First-principles data

Formula; Space group; Case; Method; Remark; Result
Ga2ZnNi9; P4/mmm, #123; neutral gallium antisite on the nickel site (GaNi) (site 3 of 4), supercell size: 48 atoms; DFT (r2SCAN); -; "average nearest-neighbor outward relaxation at the defect site 0.025 angstrom; maximum host-atom displacement Δr_max 0.108 angstrom"
GaRh3Y2Ge4; P-4m2, #115; neutral gallium antisite on the rhodium site (GaRh) (5-fold site), supercell size: 30 atoms; DFT (r2SCAN); -; "average nearest-neighbor outward relaxation at the defect site 0.025 angstrom; maximum host-atom displacement Δr_max 0.453 angstrom"
La2Rh3Co2B4; Fmmm; neutral La vacancy, 33-atom cell; DFT (r2SCAN); -; "average nearest-neighbor outward relaxation at the defect site -0.029 angstrom; maximum host-atom displacement Δr_max 0.450 angstrom"
In7P2As4Sb; P1, #1; neutral arsenic antisite on the phosphorus site (AsP) (site 2 of 2), supercell size: 42 atoms; DFT (r2SCAN); -; "average nearest-neighbor outward relaxation at the defect site 0.061 angstrom; maximum host-atom displacement Δr_max 0.062 angstrom"
Rb2Zn3O4; C2/c; neutral Zn vacancy (site 2 of 2), 36-atom cell; DFT (r2SCAN); -; "average nearest-neighbor outward relaxation at the defect site 0.281 angstrom; maximum host-atom displacement Δr_max 0.371 angstrom"
ordered ZnS0.125Se0.875; P3m1, #156; neutral selenium monovacancy (VSe) (site 7 of 7), supercell size: 48 atoms; DFT (r2SCAN); -; "average nearest-neighbor outward relaxation at the defect site -0.315 angstrom; maximum host-atom displacement Δr_max 0.670 angstrom"
SnGe3; I-42d; neutral Ge vacancy (next to 2 Ge and 2 Sn), 32-atom cell; DFT (r2SCAN); -; "average nearest-neighbor outward relaxation at the defect site -0.252 angstrom; maximum host-atom displacement Δr_max 0.437 angstrom"
AlFe2Hf; P4/mmm, #123; neutral iron antisite on the hafnium site (FeHf), supercell size: 32 atoms; DFT (r2SCAN); -; "average nearest-neighbor outward relaxation at the defect site -0.113 angstrom; maximum host-atom displacement Δr_max 0.114 angstrom"
Ti3CAsN; P-3m1, #164; neutral nitrogen antisite on the arsenic site (NAs), supercell size: 48 atoms; DFT (r2SCAN); -; "average nearest-neighbor outward relaxation at the defect site -0.092 angstrom; maximum host-atom displacement Δr_max 0.171 angstrom"
ordered WS0.5Te1.5; Pmn21, #31; neutral sulfur antisite on the tungsten site (SW) (next to 6 Te), supercell size: 24 atoms; r2SCAN+rVV10; -; "average nearest-neighbor outward relaxation at the defect site 0.271 angstrom; maximum host-atom displacement Δr_max 0.545 angstrom"
Cs2FeNiC6N6; Fm-3m; neutral N vacancy, 32-atom cell; DFT (r2SCAN); -; "average nearest-neighbor outward relaxation at the defect site -0.032 angstrom; maximum host-atom displacement Δr_max 0.246 angstrom"
Nb2MoRu; P4/mmm; neutral Ru vacancy, 32-atom cell; DFT (r2SCAN); -; "average nearest-neighbor outward relaxation at the defect site -0.051 angstrom; maximum host-atom displacement Δr_max 0.051 angstrom"
Zn2NiRh; P4/mmm, #123; neutral nickel antisite on the zinc site (NiZn), supercell size: 32 atoms; DFT (r2SCAN); -; "average nearest-neighbor outward relaxation at the defect site -0.023 angstrom; maximum host-atom displacement Δr_max 0.037 angstrom"
Al6As5Sb; Pm, #6; neutral aluminum monovacancy (VAl) (site 2 of 6), supercell size: 24 atoms; DFT (r2SCAN); -; "average nearest-neighbor outward relaxation at the defect site -0.037 angstrom; maximum host-atom displacement Δr_max 0.188 angstrom"
GdMg3; Fm-3m, #225; neutral gadolinium monovacancy (VGd), supercell size: 32 atoms; DFT (PBEsol); not the ground state; "average nearest-neighbor outward relaxation at the defect site -0.263 angstrom; maximum host-atom displacement Δr_max 0.263 angstrom"
CsF2; I4/mmm, #139; neutral fluorine monovacancy (VF) (5-fold site), supercell size: 30 atoms; DFT (r2SCAN); -; "average nearest-neighbor outward relaxation at the defect site 0.168 angstrom; maximum host-atom displacement Δr_max 0.168 angstrom"
Ta2FeBa3O9; P-3m1, #164; neutral iron antisite on the tantalum site (FeTa), supercell size: 30 atoms; DFT (r2SCAN); -; "average nearest-neighbor outward relaxation at the defect site 0.072 angstrom; maximum host-atom displacement Δr_max 0.132 angstrom"
Na2CdBr4; Cmmm; neutral Br vacancy (4-fold site), 28-atom cell; DFT (r2SCAN); -; "average nearest-neighbor outward relaxation at the defect site 0.025 angstrom; maximum host-atom displacement Δr_max 0.243 angstrom"
ordered Ta0.75Nb0.25W; Pmmm, #47; neutral tantalum monovacancy (VTa) (site 1 of 2), supercell size: 32 atoms; DFT (r2SCAN); -; "average nearest-neighbor outward relaxation at the defect site -0.069 angstrom; maximum host-atom displacement Δr_max 0.072 angstrom"
ZnPd6Mo; P4/mmm, #123; neutral molybdenum antisite on the zinc site (MoZn), supercell size: 32 atoms; DFT (r2SCAN); -; "average nearest-neighbor outward relaxation at the defect site -0.026 angstrom; maximum host-atom displacement Δr_max 0.043 angstrom"
Zn5CdO6; Cm, #8; neutral oxygen monovacancy (VO) (site 6 of 6), supercell size: 24 atoms; DFT (r2SCAN); -; "average nearest-neighbor outward relaxation at the defect site -0.113 angstrom; maximum host-atom displacement Δr_max 0.239 angstrom"
HfTa2VC3; R3m; neutral Hf-on-V antisite, 28-atom cell; DFT (r2SCAN); -; "average nearest-neighbor outward relaxation at the defect site 0.080 angstrom; maximum host-atom displacement Δr_max 0.080 angstrom"
Ga4Zn3Ba; P4/mmm, #123; neutral barium monovacancy (VBa), supercell size: 32 atoms; DFT (r2SCAN); -; "average nearest-neighbor outward relaxation at the defect site -0.053 angstrom; maximum host-atom displacement Δr_max 0.138 angstrom"
AlGa5Co6; Cmmm, #65; neutral cobalt monovacancy (VCo) (next to 1 Al and 7 Ga), supercell size: 36 atoms; DFT (r2SCAN); -; "average nearest-neighbor outward relaxation at the defect site -0.091 angstrom; maximum host-atom displacement Δr_max 0.105 angstrom"
Cd2Hg2Zn3Te7; Cm; neutral Te vacancy (site 5 of 7), 42-atom cell; DFT (r2SCAN); -; "average nearest-neighbor outward relaxation at the defect site -0.192 angstrom; maximum host-atom displacement Δr_max 0.912 angstrom"
ordered PbS0.75Se0.25; Cmmm, #65; neutral selenium monovacancy (VSe), supercell size: 32 atoms; DFT (r2SCAN); -; "average nearest-neighbor outward relaxation at the defect site -0.114 angstrom; maximum host-atom displacement Δr_max 0.129 angstrom"
KLa2TaO6; R3; neutral O vacancy (4-fold site), 30-atom cell; DFT (r2SCAN); -; "average nearest-neighbor outward relaxation at the defect site 0.016 angstrom; maximum host-atom displacement Δr_max 0.127 angstrom"
Zr5Hf2C3N4; Cm, #8; neutral zirconium monovacancy (VZr) (site 1 of 5), supercell size: 42 atoms; DFT (r2SCAN); -; "average nearest-neighbor outward relaxation at the defect site 0.123 angstrom; maximum host-atom displacement Δr_max 0.132 angstrom"
NbSe2ICl; P-1, #2; neutral chlorine monovacancy (VCl), supercell size: 30 atoms; r2SCAN+D3(BJ); -; "average nearest-neighbor outward relaxation at the defect site 0.180 angstrom; maximum host-atom displacement Δr_max 0.305 angstrom"
Al5GaAs5Sb; P3m1, #156; neutral arsenic antisite on the aluminum site (AsAl) (site 1 of 5), supercell size: 48 atoms; DFT (r2SCAN); -; "average nearest-neighbor outward relaxation at the defect site 0.130 angstrom; maximum host-atom displacement Δr_max 0.137 angstrom"
Ru3CuAl4; Pmmm; neutral Ru vacancy (14-fold site), 32-atom cell; DFT (r2SCAN); doubtful: the result may have an error that comes from the set-up or the analysis; average nearest-neighbor outward relaxation at the defect site -0.011 angstrom
MoHfSi4; P4/mmm, #123; neutral silicon monovacancy (VSi) (9-fold site), supercell size: 24 atoms; DFT (r2SCAN); -; "average nearest-neighbor outward relaxation at the defect site -0.013 angstrom; maximum host-atom displacement Δr_max 0.027 angstrom"